DFT results

[DFT (PBEsol)] CmS2 (space group P21/m): shortest Cm nearest-neighbour distance = 2.817 Å, longest Cm bond length in the first coordination shell = 2.897 Å